Calculated properties

PtAl (111) [P213] on top of Pr2O2Se (0001) [P-3m1] | r2SCAN+rVV10 with HSE06 band edges (remark: this method failed a lab check: a barrier's change between two metals on one substrate; 4f levels left out) | barrier height Φ_Bn 1.81 eV | barrier height Φ_Bp 1.19 eV
Li2La2Si3 in Cmcm | r2SCAN+SOC (remark: The undoped crystal's own electrons and holes change the coefficient by 10 μV/K or more up to 10²⁰ per cm³ at 300 K, up to 10²¹ at 600 K and up to 10²¹ at 900 K, and the second set's often at heavier doping and lower temperature too. Those values, of which some even have their sign reversed, hang on the overlap, and on giving electrons and holes the same relaxation time. r2SCAN can close a real gap) | intrinsic S_aa(300 K) -18 μV/K | undoped b-axis Seebeck coefficient at 300 K 0 μV/K | undoped b-axis Seebeck coefficient at 600 K -3 μV/K
ZnO in No. 186 | r2SCAN+SOC (remark: The undoped crystal's own electrons and holes change the coefficient by 10 μV/K or more up to 10¹⁸ per cm³ at 900 K, and the second set's often at heavier doping and lower temperature too. Those values hang on the gap, and on giving electrons and holes the same relaxation time. r2SCAN usually makes a gap too narrow. HSE06 gives these bands a gap of 2.45 eV) | intrinsic carrier concentration at 600 K 6.2e+14 per cm³
Cu2Te2Se5 in C2/m, electrons | r2SCAN+SOC (remark: The undoped crystal's own electrons and holes change the coefficient by 10 μV/K or more up to 10²⁰ per cm³ at 300 K, up to 10²¹ at 600 K and up to 10²¹ at 900 K, and the second set's often at heavier doping and lower temperature too. Those values, of which some even have their sign reversed, hang on the overlap, and on giving electrons and holes the same relaxation time. r2SCAN can close a real gap) | thermopower at 900 K for a doping level of 1e+20 cm⁻³ 4 μV/K
Sr2PdPtAl4 in Amm2 | r²SCAN | electric field gradient V_zz at Pt 23.3 ×10²¹ V/m² | asymmetry parameter η of the Pt EFG tensor 0.45
Ni3PtGa4 in No. 146 | r²SCAN | electric field gradient V_zz at Pt 1.61 ×10²¹ V/m² | asymmetry parameter η of the Pt EFG tensor 0.00
Sr2Ta2O7 (010) [Cmcm] grown on Au2O3 (110) [Fdd2] | r2SCAN+rVV10 | work of separation 1.20 J m⁻² | interfacial dipole -1.06 eV
ScCo2B2C in No. 139 | r2SCAN+SOC | magnetocrystalline anisotropy coefficient 0.23 MJ/m³ | anisotropy energy E_ani 0.043 meV per magnetic atom
Ba3Sr2Pt2 in No. 12 | r²SCAN | N(E_F) including spin-orbit coupling 0.46 per eV per atom
Bi2Se3/WSe2 van der Waals heterostructure | HSE06 with a spin-orbit shift (remark: unreliable, as it has next to no gap) | calculated band gap E_g of WSe2 1.720 eV | calculated band gap E_g of Bi2Se3 0.792 eV
HgGa2Se3S in No. 1 | r2SCAN+rVV10 | electric field gradient V_zz at Hg 5.40 ×10²¹ V/m² | asymmetry parameter η of the Hg EFG tensor 0.59 | absolute value of the nuclear quadrupole coupling constant of mercury 50.5 MHz | highest NQR transition frequency for Hg 26.7 MHz
Ba2AuZn in P4/mmm | r²SCAN | absolute value of the nuclear quadrupole coupling constant of gold 126 MHz | highest NQR transition frequency for Au 63.0 MHz